First-principles data

r2SCAN meta-GGA run on copper silver sulfide in Cmcm, uniaxially strained by +1.2% along [100] finished: elastic strain energy = 0.564 meV/atom, σ (uniaxial, tension positive) = 0.855 GPa
DFT (PBEsol) run on Pb3Sn2S2Se3 in R3m, biaxially strained by +3% in the (001) plane finished: elastic strain energy = 9.540 meV/atom, mean in-plane stress (negative in compression) = 1.743 GPa
PET-OMAD-S+D3(BJ) (machine-learned potential) run on CaZn2P2 in P-3m1, (11-20) in-plane biaxial strain of +1.5%, no out-of-plane cell relaxation finished: elastic strain energy = 4.450 meV/atom, mean in-plane stress (negative in compression) = 2.592 GPa
MACE-MPA-0 (machine-learned potential) run on Ta2MoCo9 in R3m, biaxially strained by +0.8% in the (0001) plane finished: elastic strain energy = 2.207 meV/atom, mean in-plane stress (negative in compression) = 3.637 GPa
PET-OMat-S (machine-learned potential) run on MnP-type iron(III) phosphide in Pnma, (010) in-plane biaxial strain of -3%, no out-of-plane cell relaxation finished: elastic strain energy = 35.04 meV/atom, mean in-plane stress (negative in compression) = -17.28 GPa
WC run on ScMg2Se3F in P-6m2, biaxially strained by +3% in the (0001) plane finished: elastic strain energy = 17.17 meV/atom, mean in-plane stress (negative in compression) = 4.818 GPa
PET-OMAD-S (machine-learned potential) run on hcp Ru in P63/mmc, +2.25% biaxial strain in the (10-10) plane, other dimensions held finished: elastic strain energy = 31.41 meV/atom, mean in-plane stress (negative in compression) = 16.02 GPa
DFT-LDA run on skippenite (Bi2Se2Te) in R-3m, +1.6% uniaxial strain along [11-20], other dimensions held finished: elastic strain energy = 2.037 meV/atom, σ (uniaxial, tension positive) = 1.380 GPa
PET-OMat-S (machine-learned potential) run on Ti2SiGe in Pmmm, +0.5% biaxial strain in the (001) plane finished: elastic strain energy = 0.598 meV/atom, mean in-plane stress (negative in compression) = 1.247 GPa
PET-MAD-S 1.6+D3(BJ) (machine-learned potential) run on BaSrHf2O6 in P4/mmm, biaxially strained by +1.5% in the (001) plane finished: elastic strain energy = 7.453 meV/atom, mean in-plane stress (negative in compression) = 5.468 GPa
CHGNet 0.3.0 (machine-learned potential) run on RuNi2Cu2 in C2/m, biaxially strained by +3% in the (100) plane finished: elastic strain energy = 10.22 meV/atom, mean in-plane stress (negative in compression) = 3.885 GPa
DFT (PBEsol) run on W3S4Se2, sheet, +3% biaxial strain in its plane finished: elastic strain energy = 26.25 meV/atom, avg. in-plane σ_2D (tension > 0) = 4.645 N/m
PBE+D3(BJ) run on 4H-SiC in P63mc, +1% biaxial strain in the (10-10) plane, other dimensions held finished: elastic strain energy = 3.713 meV/atom, mean in-plane stress (negative in compression) = 5.562 GPa
DFT (PBE) run on lithium metatitanate in C2/c, biaxially strained by -0.8% in the (001) plane finished: elastic strain energy = 1.131 meV/atom, mean in-plane stress (negative in compression) = -2.132 GPa
PET-OMat-S (machine-learned potential) run on klockmannite cupric selenide in P63/mmc, uniaxially strained by +1.6% along [0001] finished: elastic strain energy = 1.758 meV/atom, σ (uniaxial, tension positive) = 1.710 GPa
r2SCAN meta-GGA run on pyrochlore yttrium hafnate, uniaxially strained by -2% along [001] finished: elastic strain energy = 4.632 meV/atom, σ (uniaxial, tension positive) = -5.587 GPa